First-principles data

r²SCAN+rVV10 run on Hg2Cr2TaSe6 [C2/m] finished: Cr spin moment magnitude (with SOC) = 2.81 μB, net spin moment with SOC = 5.35 μB per formula unit
r2SCAN meta-GGA run on PuAl3 [Pm-3m] finished: avg. Bader vol. (Pu) = 22.5 Å³, avg. Bader vol. (Al) = 18.2 Å³